Calculated properties

Crystal; Space group; Functional; Result
AgBiOS; P4/nmm; HSE; calculated minimum direct band gap 1.76 eV
Sn2SiO4; C2/c; r2SCAN+U; formation energy per atom -2.13 eV per atom